- amorphous In-Ga-O with In:Ga = 1:2, Ga atom (bonded to 5 O; 3.01 Å from the defect) at interstitial H (charge -1; as H on metal; nearest metals In at 1.8 Å, In at 1.9 Å, Ga at 2.6 Å, Ga at 3.0 Å and Ga at 3.1 Å): r²SCAN (remark: not checked against measurements; a learned potential made the glass; usually not the lowest form at this charge; includes a lasting rearrangement of the glass; without the cell's charged background, about 0.2 eV higher per unit of positive charge; with the core hole its sign may differ) Ga 1s XPS binding energy shift (initial-state approximation) referenced to the mean of all Ga sites in the defect-free film 0.12 eV, defect-induced initial-state shift in the Ga 1s binding energy of the same atom -0.11 eV
- amorphous Ga-Zn oxide (Ga:Zn = 2:1), Ga atom (bonded to 5 O; to 4 O without the defect; 3.70 Å from the defect) at interstitial H (charge -1; as a hydroxyl; nearest metals Ga at 2.4 Å, Zn at 2.5 Å, Zn at 2.7 Å, Ga at 3.2 Å and Ga at 3.2 Å): r²SCAN (remark: not checked against measurements; a learned potential made the glass; metals trap two of the electrons; without the cell's charged background, about 0.2 eV higher per unit of positive charge; with the core hole its sign may differ) Ga 1s XPS binding energy shift (initial-state approximation) referenced to the mean of all Ga sites in the defect-free film 0.43 eV, defect-induced initial-state shift in the Ga 1s binding energy of the same atom -0.32 eV
- amorphous InGaZnO_x (In/Ga/Zn molar ratio 4/1/1), Ga atom (bonded to 4 O; 3.99 Å from the defect) at an O vacancy holding two H (charge +2; as one H on metal and a hydroxyl; the missing O was bonded to 4 In; nearest metals In at 2.1 Å, In at 2.3 Å, In at 2.5 Å, In at 2.6 Å and Ga at 3.3 Å): r²SCAN (remark: not checked against measurements; a learned potential made the glass; without the cell's charged background, about 0.2 eV higher per unit of positive charge; with the core hole its sign may differ) Ga 1s XPS binding energy shift (initial-state approximation) referenced to the mean of all Ga sites in the defect-free film -0.05 eV, defect-induced initial-state shift in the Ga 1s binding energy of the same atom 0.07 eV
- amorphous Ga-Zn-O with Ga:Zn = 5:1, Ga atom (bonded to 4 O; 3.44 Å from the defect) at interstitial H (charge -1; as a hydroxyl; nearest metals Zn at 2.2 Å, Ga at 2.6 Å, Ga at 2.7 Å, Ga at 2.8 Å and Ga at 2.9 Å): r²SCAN (remark: not checked against measurements; a learned potential made the glass; metals trap two of the electrons; includes a lasting rearrangement of the glass; without the cell's charged background, about 0.2 eV higher per unit of positive charge; with the core hole its sign may differ) Ga 1s XPS binding energy shift (initial-state approximation) referenced to the mean of all Ga sites in the defect-free film 0.23 eV, defect-induced initial-state shift in the Ga 1s binding energy of the same atom 0.17 eV